First-principles data

Crystal & Symmetry & Case & Method & Remark & Result \\
\hline
Ni$_3$PdGe$_2$Si$_2$ & Pm & - & PBEsol & - & density of states within about 0.2 eV of the Fermi energy 0.278 states/eV per atom \\
Re$_2$AuNaO$_8$ & I-4 & - & SevenNet-l3i5 (machine-learned potential) & - & ΔE$_f$ -1.4 eV/atom \\
ReMo$_2$WS$_8$ & P-6m2 & - & PBE+D3(BJ) & - & ΔE$_f$ -0.8 eV/atom \\
ReMo$_3$S$_4$Se$_4$ & P3m1 & biaxial ε$_∥$ = +2%, (0001) plane & GFN1-xTB (tight binding) & doubtful: it relaxed to a cell whose proportions differ from the given one's by over 8% & volume 19 Å³/atom \\
AlIn$_2$Sc$_2$N$_5$ & R3m & - & PBEsol & - & a 3.163 Å; cell parameter along the c axis 38.67 Å; density ρ 6.192 g/cm³; ⟨d$_{NN}$⟩ 2.214 Å; shortest Sc nearest-neighbour distance 2.216 Å; longest Sc–neighbour distance in the first coordination sphere 2.242 Å \\
Ni$_3$PtSi$_4$ & Pm & biaxial ε$_∥$ = +0.75%, (001) plane & AM05 & - & density of states within about 0.2 eV of the Fermi energy 0.272 states/eV per atom \\
ordered Zr$_{0.25}$Ti$_{0.75}$O$_2$ & P1 & - & PBEsol & - & computed minimum direct band gap 2.642 eV \\
Hg$_3$BeO$_4$ & I-42m & - & TPSS & doubtful: it includes the strain energy of another functional's geometry & ΔE$_f$ -0.8 eV/atom \\